According to HSE06 on r2SCAN geometries, interstitial Ag in amorphous SiOCN containing 11% H (q = +1, midgap Fermi level, mean over the most stable site in each supercell) (remark: not checked against measurements; the glass is a bond-switching model) has an E<sub>sol</sub> (ref. free Ag atom) of -0.67 eV.